Computed values

PBEsol predicts that monoclinic Al2Ga2GeSb2Te in C2, no. 5 has an E_f of -0.13 eV per atom.